Simulation summary

crystal; symmetry; theory; remark; enthalpy of mixing ΔH_mix from the Fm-3m end members AgTeF6 and AgTeCl6 [meV atom⁻¹]
AgTeCl5F; I4mm; r2SCAN-L; doubtful: it includes the strain energy of another functional's geometry; 3.079